Simulation summary

r²SCAN with HSE06 band edges run on CuAu-ordered Ga2AsP [P-4m2], Si on Ga's site, in the growth that favours it most finished: defect formation energy E^f for a mid-gap Fermi level = 0.42 eV